compound; space group; case; theory; remark; result
CH adsorbed on Mo(321); -; -; rev-vdW-DF2; -; "shortest adsorbate-to-substrate C–Mo bond distance 2.19 Å; C-H bond length of the adsorbed species 1.11 Å"
Si; Fd-3m, #227; Li in an interstitial site at the intrinsic (111) stacking fault, net charge +1 e; r2SCAN (VASP); not checked against measurements; E_seg at the most favorable fault site, negative for attraction to the fault -0.146 eV
α-quartz SiO2; -; interstitial Li atom neighboring an Al dopant on a Si site, charge 0, C2 symmetry, atom: the defect's Al, with 4 O and 1 Li as neighbours; r²SCAN; -; "largest eigenvalue of the on-site force-constant matrix (all other atoms held fixed) 39.1 eV/Å²; on-site force constant along the intermediate principal axis (all other atoms fixed) 33.4 eV/Å²; lowest eigenvalue of the single-atom Hessian (all other atoms frozen) 21.9 eV/Å²"
tetragonal P42/nmc HfO2 with Ce substituting 6.25% of the cations; -; epitaxial constraint: polar phase (111), biaxial strain +3%, orientation of lowest energy for this phase, 1 SQS, Hf30Ce2O64; r2SCAN+rVV10; the tetragonal cell is distorted, and is tetragonal only on average; "cell volume per cation 34.22 Å³; average biaxial film stress σf (compressive negative) 4.7 GPa"
CH2OH* → CH2* + OH* step on the Ni/Si-terminated NiSi(010) slab (bulk axes ordered b < a < c); -; -; optB88-vdW//rev-vdW-DF2; the same calculation in rev-vdW-DF2 missed its lab check; ETS − EIS, with the adsorbed reactant as initial state 0.41 eV
CH3NH* → CH2NH* + H* on N/Ti-terminated TiN(100); -; -; harmonic transition-state theory on r2SCAN+rVV10//rev-vdW-DF2; the same calculation in rev-vdW-DF2 missed its lab check on barriers; "log₁₀ of the forward rate constant kf (s⁻¹) at 200 °C 1.6; log₁₀ of the forward rate constant kf (s⁻¹) at 300 °C 3.4; log₁₀ of the forward rate constant kf (s⁻¹) at 400 °C 4.6; log10 of the site-normalized backward rate constant in s⁻¹ at unit coverages, 300 °C 12.5"
a-InGaO (In:Ga = 2:1); -; "O atom (bonded to 3 In and 1 Ga; 3.20 Å from the defect) at an O vacancy (charge 0; the missing O was bonded to 1 In and 2 Ga; nearest metals In at 1.7 Å, Ga at 1.8 Å, Ga at 2.5 Å, Ga at 3.3 Å and In at 3.4 Å)"; HSE06 on r2SCAN geometries; "such values missed their lab check; a learned potential made the glass; includes a lasting rearrangement of the glass"; ¹⁷O quadrupolar coupling constant C_Q 3.38 MHz
amorphous form of InGaZnO4; -; "Zn atom (bonded to 4 O; 2.80 Å from the defect) at an O vacancy holding two H (charge +2; as one H on metal and a hydroxyl; the missing O was bonded to 3 In and 1 Zn; nearest metals Zn at 1.7 Å, In at 2.2 Å, In at 2.3 Å, In at 2.5 Å and Zn at 3.0 Å)"; HSE06 on r2SCAN geometries; "such values missed their lab check; a learned potential made the glass"; ⁶⁷Zn quadrupole coupling constant (C_Q) 23.0 MHz
metathesis reaction SiH(CH3)3 + SiH2Cl2 → SiCl(CH3)3 + SiH3Cl in the gas phase; -; -; transition-state theory with Eckart tunneling on CCSD(T)//ωB97X-D3(BJ); not checked against measurements; "log10(k∞/cm³ molecule⁻¹ s⁻¹) at 100 °C -36.5; log10(k∞/cm³ molecule⁻¹ s⁻¹) at 200 °C -31.8; log10(k∞/cm³ molecule⁻¹ s⁻¹) at 300 °C -28.7; log10(k∞/cm³ molecule⁻¹ s⁻¹) at 400 °C -26.5"
gas-phase electron-impact dissociative ionization SiFClBrI + e⁻ → Cl⁺ + SiFBrI + 2e⁻; -; -; PBE0-D3(BJ)//ωB97X-D3(BJ); not checked against measurements; Eth (thermochemical, 0 K) 17.46 eV
Ag; Fm-3m, #225; single Ag self-diffusion hop by the vacancy mechanism, 2.9 Å hop along (0, 0.5, 0.5) in fractional coordinates; RPBE; not checked against measurements; forward hop barrier 0.52 eV
W adatom on a pseudomorphic monolayer of Pt on W(110); -; -; transition-state theory on PBEsol with r2SCAN+rVV10's prefactor; "not checked against measurements; the added element's arrangement is assumed; the prefactor is assumed, and may be tenfold off"; "site-exchange rate per path with a top-layer atom, 25 °C 21000 s⁻¹; site-exchange rate per path with a top-layer atom, 100 °C 930000 s⁻¹; site-exchange rate per path with a top-layer atom, 250 °C 6.9e+07 s⁻¹; site-exchange rate per path with a top-layer atom, 400 °C 7.6e+08 s⁻¹"
ScFeB4; Pbam, #55; r²SCAN meta-GGA geometry, axes labelled b, a, c from longest to shortest; HSE06 + Boltzmann transport with a constant mean free path; not checked against measurements; "transverse ordinary magnetoresistance Δρ/ρ0 (three-axis mean, B × mean free path = 100 T·nm) 0.96 %; transverse ordinary magnetoresistance Δρ/ρ0 (three-axis mean, B × mean free path = 1000 T·nm) 50 %; orbital LMR at B × MFP = 100 T nm (mean of three axes) 0.10 %; orbital LMR at B × MFP = 1000 T nm (mean of three axes) 2.1 %"
surface reaction CH2CHCH2(ads) + O(ads) → CH2CHCH(ads) + OH(ads) on Rh(211); -; -; rev-vdW-DF2; -; "C-H separation at the saddle point for the dissociating bond 1.35 Å; H-O bond length in the transition state (forming bond) 1.27 Å; ν‡ (magnitude of the imaginary frequency, fixed slab) 1428 cm⁻¹; q_Bader(ads) at the TS -0.85 e; zero-point energy contribution to the forward activation barrier -0.19 eV"
amorphous In-Ga-Zn oxide (In:Ga:Zn = 2:1:1); -; "O atom (bonded to 3 In; 3.83 Å from the defect) at interstitial H (charge -1; as a hydroxyl; nearest metals In at 2.5 Å, In at 2.7 Å, Zn at 2.7 Å, In at 2.8 Å and Ga at 3.0 Å)"; r²SCAN; "not checked against measurements; a learned potential made the glass; metals trap two of the electrons, and in HSE06 such forms are almost never as stable as charge +1; includes a lasting rearrangement of the glass; without the cell's charged background, about 0.2 eV higher per unit of positive charge; with the core hole its sign may differ"; "initial-state ΔBE(O 1s) vs. the O mean in the defect-free film 0.24 eV; initial-state oxygen 1s core-electron binding energy minus that of the same atom without the defect 0.45 eV"
free-standing HfO2 slab (parent phase: non-polar orthorhombic Pbcn, orientation: (100), cation layers: 6); -; hkl in the 4.9 × 5.7 × 5.2 Å cell setting, O → 2 F substitution at a coverage of 1 per 30 Å² on each surface; HSE06 on r2SCAN+rVV10 geometries; "not checked against measurements; the k-mesh can miss a band edge"; Eea relative to the bulk conduction-band edge (mean of both sides) 3.17 eV
Gd-doped monoclinic ZrO2 (P21/c) with Gd on 18.8% of cation sites and charge-compensating vacancies on 4.69% of O sites; -; zero external stress, random alloy modelled by one Zr26Gd6O61 SQS; HSE; -; "mean static relative permittivity at constant strain 18.9; smallest principal static relative permittivity, strain-clamped 16.8; median principal value of the static relative permittivity tensor, constant strain 19.5; largest principal static εr at constant strain 20.5"
amorphous In-Ga-Zn oxide (In:Ga:Zn = 4:2:3); -; "In atom (bonded to 6 O; 2.77 Å from the defect) (the lower in shift of 2 such) at interstitial H (charge -1; as a hydroxyl; nearest metals Zn at 2.4 Å, Zn at 2.6 Å, Ga at 2.7 Å, In at 2.8 Å and In at 2.8 Å)"; r²SCAN; "not checked against measurements; a learned potential made the glass; metals trap two of the electrons, and in HSE06 such forms are almost never as stable as charge +1; without the cell's charged background, about 0.2 eV higher per unit of positive charge; with the core hole its sign may differ"; "initial-state ΔBE(In 1s) vs. the In mean in the defect-free film 0.10 eV; initial-state indium 1s core-electron binding energy minus that of the same atom without the defect 0.11 eV"
single Hf_Si defect 4.5 Å beneath the Si-terminated CoSi2(111) surface; -; -; rev-vdW-DF2; -; "Hf height above the topmost atoms of the clean surface -4.37 Å; off-centre displacement of the hafnium atom 0.16 Å; closest hafnium–cobalt contact distance 2.46 Å; closest hafnium–silicon contact distance 2.75 Å; Bader effective charge of Hf 1.38 e; maximal displacement magnitude among host atoms 0.42 Å"
Mn substituting for Al at the (101)[010] symmetric tilt grain boundary in θ-CuAl2; -; 1.08 solute atoms per nm²; r²SCAN; "not checked against measurements; a lower structure of the clean boundary exists"; E_seg at the most stable site vs. the same site type in bulk CuAl2 (negative if bound) -0.13 eV
amorphous In-Ga-Zn oxide (In:Ga:Zn = 1:3:2); -; "O atom (bonded to 1 In and 2 Ga; 3.12 Å from the defect) at an O vacancy (charge +2; the missing O was bonded to 2 In and 2 Zn; nearest metals In at 2.0 Å, In at 2.2 Å, Zn at 2.7 Å, Zn at 3.2 Å and Zn at 3.7 Å)"; LAK on r2SCAN geometries; "such values missed their lab check; a learned potential made the glass"; ¹⁷O quadrupolar coupling constant C_Q 4.35 MHz
the CsCl-type RhAl(110) / 14.3 O atoms per nm² / CsCl-type RhAl(110) junction; -; listed from the bottom up, close-packed rows parallel; PBEsol + Landauer transport; "the same calculation in r2SCAN missed its lab check on sharp joins of pure metals; an idealized interface"; "resistance–area product (RA) 7.47 fΩ m²; R̄ 75.9 %; Landauer G/A 0.1015 ×10¹⁵ S/m²"
gaseous BMe2F; -; name: fluorodimethylborane; binary-encounter-Bethe (BEB) theory on Hartree-Fock orbitals with an ωB97M-V threshold; not checked against measurements; "σ_ion (total, electron impact, 100 eV) 8.14 Å²; σ_ion (total, electron impact, 200 eV) 6.70 Å²; σ_ion (total, electron impact, 500 eV) 4.05 Å²; σ_ion (total, electron impact, 1000 eV) 2.49 Å²"
gas-phase reaction AlCl2(NHiPr) → AlHCl2 + HN=CMe2; -; -; transition-state theory on PBE0-D3(BJ); "not checked against measurements; the saddle lies below the separated products"; "log10 of the high-pressure-limit unimolecular rate constant k∞ in s⁻¹ at 200 °C -0.6; log10 of the high-pressure-limit unimolecular rate constant k∞ in s⁻¹ at 300 °C 1.8; log10 of the high-pressure-limit unimolecular rate constant k∞ in s⁻¹ at 400 °C 3.6"